Simulation summary

Formula  Space group  System  Theory  Remark  Energy of substitution [eV]
CoAsS  Pmn21  Se substituting for S, 1 in 8  r²SCAN  -  0.47
PtBr2I2  No. 12  point defect S_Br, 1 in every 10 substituted  r2SCAN+D3(BJ)  -  1.72
1T-titanium disulfide  -  point defect Se_S, 1 in every 18 substituted  mBEEF  doubtful: it includes the strain energy of another functional's geometry  0.39
Pd3Al intermetallic  No. 127  point defect Zn_Al, 1 in every 8 substituted  r²SCAN  -  1.27
trirutile MgBi2O6  -  point defect Mn_Bi, 1 in every 8 substituted  HSE  -  0.11
BaAu4Bi intermetallic  No. 216  point defect Pt_Au, 1 in every 16 substituted  r²SCAN  -  0.12
FrAlGe (francium aluminum germanide)  No. 129  point defect Si_Ge, 1 in every 8 substituted  GGA-PBEsol  -  0.33
Ga4NPAs2  No. 121  point defect Al_Ga, 1 in every 16 substituted  r²SCAN  -  -0.74
La2Cu2P3 (lanthanum copper phosphide)  No. 2  point defect C_P (8-fold site), 1 in every 12 substituted  HSE  doubtful: it includes the strain energy of another functional's geometry  3.78
BaCu8P4 (barium copper phosphide)  No. 2  point defect Au_Cu (11-fold site), 1 in every 16 substituted  HSE  -  0.57
Sr2Pd5Au5 intermetallic  No. 47  point defect Na_Sr (next to 6 Au and 12 Pd), 1 in every 4 substituted  HSE  doubtful: it includes the strain energy of another functional's geometry  2.35
rutile-type iridium oxide  -  point defect Pb_Ir, 1 in every 8 substituted  SevenNet-0 (machine-learned potential)  -  -0.32
InAl2 intermetallic  No. 164  point defect Ge_Al, 1 in every 18 substituted  GGA-PBEsol  doubtful: the k-mesh, or the interpolation on it, may be too coarse  0.09
ordered BaGa1.5Al0.5  No. 69  point defect La_Ba (next to 4 Al and 8 Ga), 1 in every 8 substituted  OFR2  doubtful: it includes the strain energy of another functional's geometry  -0.33
C15b MgLaNi4  -  point defect Zn_Mg, 1 in every 4 substituted  PET-OMat-S (machine-learned potential)  -  0.11
Cs2CaCd2O4  C2/m  Se substituting for O (6-fold site), 1 in 12  r2SCAN+D3(BJ)  -  1.63